{"compound": "Mg6PSe5", "space_group": "Cm", "system": "close pair", "method": "DFT-PBEsol", "remark": "doubtful", "pair association energy (negative favors association) [eV]": -1.690}
{"compound": "AsClSe", "system": "As_Se^{×} in a sheet, 36-site supercell", "method": "DFT (LDA)", "workfunction [eV]": 6.02}
{"compound": "Co-Pt compound CoPt5", "space_group": "Cmmm", "method": "DFT (r2SCAN)", "V/N [Å^3/atom]": 14.8}
{"compound": "Ti-Mn-Rh compound TiMnRh2", "space_group": "P4/mmm", "system": "(110) facet, thickness t = 8.7 Å", "method": "DFT-PBEsol", "E_surf [J m⁻²]": 2.12}